Q: What does vdW-DF2 give for a zirconium dopant on a lanthanum site in SrLaY2Co (space group P2/m) (on 1 of 6 sublattice sites)?
A: The DOS within ~0.4 eV of E_F is 1.243 states/eV per atom.

Q: What does OFR2 give for Ca3Mg7Zn2 (space group R-3m)?
A: The DOS within ~0.4 eV of E_F is 0.583 states/eV per atom.

Q: What does HSE06 give for a strontium dopant on a barium site (next to 6 Ba, 3 Pt and 4 Si) in Ba2PtSi (space group Amm2) (on 1 of 16 sublattice sites)?
A: The DOS within ~0.4 eV of E_F is 0.447 states/eV per atom.

Q: What does HSE06 give for ScTiPd2 (space group P4/mmm)?
A: The DOS within ~0.4 eV of E_F is 0.698 states/eV per atom.

Task: estimate the WC result for a gold dopant on a platinum site in Cu3Au-type Pt3Sn (with 8.33% gold).
Answer: DOS within ~0.4 eV of E_F 0.323 states/eV per atom

Q: What does PBEsol give for a neutral carbon-site vacancy (site 2 of 5) in Ti3TaWC5 (space group R3m) (40-atom simulation cell)?
A: The DOS within ~0.4 eV of E_F is 0.302 states/eV per atom.

Q: What does r²SCAN+D3(BJ) give for Mg8In (space group I4/mmm)?
A: The DOS within ~0.4 eV of E_F is 0.364 states/eV per atom.

Q: What does r²SCAN give for neutral antisite manganese on the germanium sublattice in Mn2NiGe (space group P4/mmm) (32-atom simulation cell)?
A: The DOS within ~0.4 eV of E_F is 0.620 states/eV per atom, the spin polarization near E_F is -23.74 %, the total magnetic moment per cell is 65.71 μB and the maximum local spin moment is 3.805 μB.

Q: What does optB88-vdW give for a chlorine dopant on a sulfur site in Sc5Sb3S (space group P-31m) (on 1 of 6 sublattice sites)?
A: The DOS within ~0.4 eV of E_F is 0.743 states/eV per atom.

Q: What does HSE06 give for a neutral sulfur-site vacancy (site 2 of 6) in NbSnPtS6 (space group P3m1) (36-atom simulation cell)?
A: The DOS within ~0.4 eV of E_F is 0.191 states/eV per atom.

Q: What does HSE06 give for Ta4IrCo (space group P4/mcc)?
A: The DOS within ~0.4 eV of E_F is 0.653 states/eV per atom.

Q: What does optB88-vdW give for a chlorine dopant on a sulfur site (next to 3 Nb) in NbPtS4 (space group P-3m1) (on 1 of 16 sublattice sites)?
A: The DOS within ~0.4 eV of E_F is 0.336 states/eV per atom.

Q: What does r²SCAN give for a platinum dopant on a rhodium site in U2Rh2In (space group P4/mbm) (with 12.5% platinum)?
A: The DOS within ~0.4 eV of E_F is 1.249 states/eV per atom, the spin polarization near E_F is 50.58 %, the total magnetic moment per cell is 17.57 μB and the maximum local spin moment is 2.089 μB.

Q: What does r²SCAN-L give for Pt3In8Ga (space group Pm-3m)?
A: The DOS within ~0.4 eV of E_F is 0.337 states/eV per atom.

Q: What does r²SCAN+rVV10 give for a neutral calcium-site vacancy (7-fold site) in Ca5Al4 (space group C2/m) (36-atom simulation cell)?
A: The DOS within ~0.4 eV of E_F is 0.691 states/eV per atom.

Q: What does HSE06 give for BaCa2La3Ge3Sn3 (space group C2)?
A: The DOS within ~0.4 eV of E_F is 0.535 states/eV per atom.

Q: What does r²SCAN give for neutral antisite ytterbium on the nickel sublattice in YbNi2 (space group Fd-3m) (24-atom simulation cell)?
A: The DOS within ~0.4 eV of E_F is 0.659 states/eV per atom.

Task: estimate the rev-vdW-DF2 result for a neutral carbon-site vacancy (next to 6 Ti) in HfTi2C2N (space group P3m1) (54-atom simulation cell).
Answer: DOS within ~0.4 eV of E_F 0.247 states/eV per atom

Q: What does r²SCAN give for a copper dopant on a cobalt site in Hf2MnCo3 (space group R-3m) (on 1 of 12 sublattice sites)?
A: The DOS within ~0.4 eV of E_F is 0.765 states/eV per atom, the spin polarization near E_F is -31.05 %, the total magnetic moment per cell is 19.96 μB and the maximum local spin moment is 2.896 μB.

Q: What does r²SCAN give for Ni substituting for Pd (next to 4 Cr and 8 Pd) in VCrPd6 (space group P4/mmm) (1 in 24) (remark: doubtful)?
A: The DOS within ~0.4 eV of E_F is 1.056 states/eV per atom, the spin polarization near E_F is 56.27 %, the total magnetic moment per cell is 17.09 μB and the maximum local spin moment is 3.502 μB.

Q: What does optB88-vdW give for neutral interstitial platinum in La2ScPt3Si4 (space group P-4m2) (30-atom simulation cell)?
A: The DOS within ~0.4 eV of E_F is 0.426 states/eV per atom.

Q: What does OFR2 give for Ti6Mo2SiC3 (space group C2)?
A: The DOS within ~0.4 eV of E_F is 0.622 states/eV per atom.

Task: estimate the PBEsol result for the (100) facet of Y3GeC (space group Cmcm) (slab thickness = 7.4 Å).
Answer: DOS within ~0.4 eV of E_F 0.616 states/eV per atom

Q: What does WC give for a silver dopant on a magnesium site in MgRhZn (space group I4mm) (on 1 of 9 sublattice sites)?
A: The DOS within ~0.4 eV of E_F is 0.306 states/eV per atom.

Q: What does PBEsol give for Ir2Co3 (space group P-6m2)?
A: The DOS within ~0.4 eV of E_F is 1.251 states/eV per atom, the spin polarization near E_F is -2.28 % and the maximum local spin moment is 1.740 μB.

Q: What does r²SCAN give for a calcium dopant on a tin site in Cu3Sn (space group P63/mmc) (on 1 of 6 sublattice sites)?
A: The DOS within ~0.4 eV of E_F is 0.280 states/eV per atom.

Task: estimate the PBEsol result for neutral interstitial oxygen in SrCuTeO6 (space group P312) (27-atom simulation cell).
Answer: DOS within ~0.4 eV of E_F 0.361 states/eV per atom, spin polarization near E_F 9.04 %, total magnetic moment per cell 1.531 μB and maximum local spin moment 0.468 μB

Q: What does HLE17 give for neutral interstitial indium in CuIn2Bi2 (space group C2/c) (30-atom simulation cell)?
A: The DOS within ~0.4 eV of E_F is 0.413 states/eV per atom.

Q: What does HSE06 give for W2Mo2Si6GeC9 (space group Cm) (distant dopant pair)?
A: The DOS within ~0.4 eV of E_F is 0.281 states/eV per atom.

Task: estimate the PBEsol result for Co3PdNi4 (space group Pm).
Answer: DOS within ~0.4 eV of E_F 1.208 states/eV per atom, spin polarization near E_F -68.77 % and maximum local spin moment 1.796 μB

Q: What does BEEF-vdW give for a bismuth dopant on a tellurium site in InTeS (space group Cmcm) (on 1 of 12 sublattice sites)?
A: The DOS within ~0.4 eV of E_F is 0.209 states/eV per atom.

Q: What does PBEsol give for Nb6Mo5Cu (space group Immm)?
A: The DOS within ~0.4 eV of E_F is 0.710 states/eV per atom, the Voigt–Reuss–Hill shear modulus is 81.75 GPa, the Young's modulus E in the Hill approximation is 218.3 GPa, the Hill-averaged Poisson ratio is 0.335, the polycrystalline longitudinal elastic wave velocity v_l is 5.900 km s⁻¹ and the aggregate shear-wave velocity V_S is 2.938 km s⁻¹.